Simulation summary

crystal & space group & case & theory & molecular-field Néel point (fit to ordered spin states) [K] \\
\hline
orthorhombic Mn1 O6 Pt3 & Cmmm & transition: Néel & r²SCAN+U fit to orders, mean field & 46 \\
TiVCl4 & P2/c & transition: Néel & r²SCAN+U+rVV10 fit to orders, mean field & 607 \\
rhombohedral Ni1 O3 Tc1 & R-3 & - & r²SCAN+U fit to orders & 928 \\
tetragonal Cl6 Mn1 Ni1 Rb2 & P4/mmm & - & r²SCAN+U+rVV10 fit to orders, mean field & 370 \\